DFT results

formula; theory; closest F(ads)–Ti(surf) contact [Å]; closest I(ads)–Ti(surf) contact [Å]; r_max(F–Si), adsorbate-internal bonds [Å]; Si–I bond distance in the adsorbate [Å]
SiF3I adsorbed on the TiSi2 (131) facet terminated by silicon and titanium (C54 structure, a axis shortest, c axis longest); rev-vdW-DF2; 2.31; 2.96; 1.63; 2.46